Computed values

When NiNb4C2S4 in No. 10 is calculated with r2SCAN meta-GGA, the EFG tensor eigenvalue V_zz for Ni is -3.63 ×10²¹ V/m², the asymmetry parameter of the electric field gradient at Ni is 0.23, the magnitude of e²qQ/h at the Ni site is 14.2 MHz and the highest nuclear quadrupole resonance frequency of nickel is 7.18 MHz.

When the 155Gd Mössbauer spectrum of Rb2LiGdF6 in Fm-3m is calculated with r2SCAN meta-GGA, the Gd IS (vs. SmPd3 source) is 0.53 mm/s and the nuclear quadrupole coupling constant of gadolinium is 0.00 mm/s.

We ran HSE06 hybrid DFT on Sr3Al2(SeO3)6 in No. 167 and found that its calculated band-gap energy is 5.39 eV.

When Ta2VRu in P4/mmm is calculated with r2SCAN meta-GGA, the atomic volume is 15.6 Å^3/atom.

We ran r2SCAN meta-GGA on YMg5Au2 in No. 71 and found that its K_0 is 61 GPa.

We ran r2SCAN+rVV10 on Na2HgOCl2 in No. 63 and found that its formation enthalpy is -1.49 eV per atom.

We ran r2SCAN meta-GGA on Hf2IrPd in No. 63 and found that its interband part of Im ε(ω) at a photon energy of 0.5 eV is 50, its interband part of Im ε(ω) at a photon energy of 0.75 eV is 39, its interband part of Im ε(ω) at a photon energy of 1 eV is 34, its interband part of Im ε(ω) at a photon energy of 1.25 eV is 32, its interband part of Im ε(ω) at a photon energy of 1.5 eV is 23 and its interband part of Im ε(ω) at a photon energy of 2 eV is 18.

When NbS2 in No. 166 is calculated with r2SCAN+rVV10, the EFG tensor eigenvalue V_zz for Nb is -6.86 ×10²¹ V/m², the asymmetry parameter of the electric field gradient at Nb is 0.00, the magnitude of e²qQ/h at the Nb site is 53.1 MHz, the highest nuclear quadrupole resonance frequency of niobium is 8.85 MHz, the EFG tensor eigenvalue V_zz for S is -1.57 ×10²¹ V/m² and the asymmetry parameter of the electric field gradient at S is 0.00.